First-principles data

Calculations on Hf2AlC MAX phase in P63/mmc (on the lattice of Hf2GaC) with r²SCAN (remark: without LO-TO splitting) yield a highest-frequency Γ mode without LO–TO splitting of 600 cm⁻¹.
With WC, we obtain for trigonal Ga2PAs in P3m1 (+1% equibiaxial strain in (0001)) a calculated band gap of 0.65 eV. When unstrained GaP0.5As0.5 (alloy, F-43m) is measured, the band gap is 2.05 eV.